| formula | system | method | remark | result |
|---|---|---|---|---|
| alpha-cristobalite SiO₂(101) with 4.9 surface Si-H sites/nm² | reaction aniline → NHPh* + H* (by N-H scission, opening one of the surface's Si-O bonds), 1.63 nm² cell | r2SCAN+rVV10 | - | H-O distance at the transition state (a bond that the reaction forms) 1.10 Å; N-Si distance at the transition state (a bond that the reaction forms) 1.88 Å; N-H distance at the transition state (a bond that the reaction breaks) 1.41 Å; O-Si distance at the transition state (a bond that the reaction breaks) 1.99 Å; lower bound on the transition state's imaginary frequency 650 cm-1 |
| amorphous HfO2 with 6.7 OH per nm² | reaction imidazole → N2C3H3* + H* (by N-H scission), 1.19 nm² cell | r2SCAN+rVV10 | one patch of a glass that a learned potential made | H-O distance at the transition state (a bond that the reaction forms) 1.20 Å; N-Hf distance at the transition state (a bond that the reaction forms) 2.41 Å; N-H distance at the transition state (a bond that the reaction breaks) 1.32 Å; lower bound on the transition state's imaginary frequency 703 cm-1 |
| a-Al₂O₃ slab with 7.2 surface OH per nm² | reaction C2H3O2* + H2 → AcOH + H* at a full inhibitor layer of acetic acid (bound by AcOH + OH* → C2H3O2* + H2O; 5.4 per nm²), 1.11 nm² cell | r2SCAN+rVV10 | one patch of a glass that a learned potential made; the reference surface relaxed to a lower form; the slab has a lower form | H-O distance at the transition state (a bond that the reaction forms) 1.24 Å; H-Al distance at the transition state (a bond that the reaction forms) 1.73 Å; H-H distance at the transition state (a bond that the reaction breaks) 0.97 Å; O-Al distance at the transition state (a bond that the reaction breaks) 1.97 Å; lower bound on the transition state's imaginary frequency 533 cm-1; zero-point correction to the transition-state energy (relative to the separated reactants) 0.14 eV |
| AlN(10-10), with one NH2 on each top Al and one H on each top N | reaction N-AlMe(OiPr)* + H → N-AlMe* + iPrOH (ligand's removal by a hydrogen atom; following N-H* + AlMe2(OiPr) → N-AlMe(OiPr)* + CH4; the grafted Al is bonded to one N and one NH2 of the surface), 0.93 nm² cell | r2SCAN+rVV10 | - | H-O distance at the transition state (a bond that the reaction forms) 1.18 Å; Al-O distance at the transition state (a bond that the reaction breaks) 1.85 Å; lower bound on the transition state's imaginary frequency 949 cm-1 |